First-principles data

Formula & Symmetry & System & Theory & Remark & Nuclear quadrupole coupling constant (NQCC) of gallium-69 [MHz] & Atomic spin population (Voronoi partitioning) [electrons] \\
\hline
beta-Ga2O3 & C2/m & Mg on Ga's site next to Zn on Ga's site, charge -1, spin 1/2, on the Ga site with 4 O at a mean 1.84 Å and the Ga site with 6 O at a mean 2.00 Å, about C1 symmetry, nucleus: Ga with 4 O at 1.83 to 1.87 Å, 3.36 Å from the atom with the most spin & DD-PBE0 on HSE06 geometries & - & -17.8 & -0.002 \\
wurtzite gallium nitride & P6$_3$mc & N on the Ga site, charge -2, spin 1, about C1 symmetry, nucleus: Ga with 4 N at 1.91 to 1.93 Å, 1.91 Å from the atom with the most spin & r2SCAN on HSE06 geometries & the state is in doubt; the ground state is unsure & 25.7 & 0.054 \\